Calculated properties

According to DFT (r2SCAN), Zr3GeO8 in I-42m has a static dielectric constant of 23.0.
At the DFT (r2SCAN) level, zinc-blende beryllium telluride shows a static dielectric constant of 8.2.
At the r2SCAN+U, with HSE06's ε∞ level, V3MoO6 in R3 shows a static dielectric constant of 16.3.
At the r2SCAN+D4 level, silicon monoselenide in Cmc2_1 shows a static dielectric constant of 10.4.
According to hybrid DFT (HSE06), PaSbO5 in C2/c has a static dielectric constant of 14.5.
According to r2SCANh, CaMg3SiN4 in I41/a has a static dielectric constant of 13.9.
At the DFT (r2SCAN) level, Ce3GeO8 in I-42m shows a static dielectric constant of 30.4.
At the r2SCANh level, Tl2Te3O7 in P-1 shows a static dielectric constant of 19.0.
According to r2SCAN0, Ca3CdO4 in Cmmm has a static dielectric constant of 13.5.
According to HSEsol, orthorhombic lanthanum lutetium oxide has a static dielectric constant of 30.5. In experiments on LaLuO3 (Pnma), the static permittivity is 22 (perovskite, single crystal).
At the DFT (r2SCAN) level, CuZn2AlTe4 in I-4 shows a static dielectric constant of 10.4.
According to hybrid DFT (HSE06), MgZnO2 in Pna2_1 has a static dielectric constant of 6.9.
According to hybrid DFT (HSE06), La2Zn2O5 in Pnma has a static dielectric constant of 23.4.
According to r2SCAN+U, with HSE06's ε∞, double perovskite Ba2NiMoO6 has a static dielectric constant of 21.3.
According to DFT (r2SCAN), Mg3Si9B36C in R3m has a static dielectric constant of 20.3.
At the DFT (r2SCAN) level, Cu2Ga2Te3S in C2 shows a static dielectric constant of 13.1.
At the HSEsol level, AgAlTe2 in I-42d shows a static dielectric constant of 9.0.
At the r2SCANh level, zinc metagermanate ilmenite shows a static dielectric constant of 13.5.
At the r2SCAN+U, with HSE06's ε∞ level, Li2Al2CrSbO8 in Cm shows a static dielectric constant of 8.8.
According to DFT (r2SCAN), magnesium scandium sulfide in Fd-3m has a static dielectric constant of 13.9.
At the HSEsol level, cubic sodium tetraselenoantimonate shows a static dielectric constant of 13.1.
At the hybrid DFT (HSE06) level, Al4GeO8 in C2/m shows a static dielectric constant of 8.3.
At the r2SCANh level, CuTaO3 in C2/m shows a static dielectric constant of 12.1.
According to r2SCANh, Bi4Ta2O11 in P-1 has a static dielectric constant of 62.3.